DFT results

Si dangling bond (backed by three Si) with added CH3 near the interface of SiO2 on Si0.75Ge0.25(001) strained to Si, located in Si0.75Ge0.25, interface 2 at a distance of 0.8 Å
functional: HISS
remark: one site in one model; the site was built around H, so may be tight; a lower structure may be missing; its depth differs with its charge; not checked against measurements
passivation reaction energy (negative if exothermic) exchanging atoms with graphite and H2 molecules (Fermi level at mid-gap of Si0.75Ge0.25): -1.41 eV
CH4-based passivation reaction energy with 1/2 H2 by-product (negative if exothermic), Fermi energy at mid-gap of Si0.75Ge0.25: 0.04 eV